Computed values

Calculations on rhombohedral MgNiO$_{2}$ (R$\bar{3}$m) with DFT (PBEsol) (remark: without LO-TO splitting) yield a highest-frequency Γ mode without LO–TO splitting of 534 1/cm.
With DFT-LDA, we obtain for rhombohedral Al$_{2}$AsSb (R3m) (+1.6% isotropic strain within the (10$\bar{1}$0) plane) a strain energy of 5.130 meV per atom and an average in-plane stress (tensile positive) of 1.997 GPa.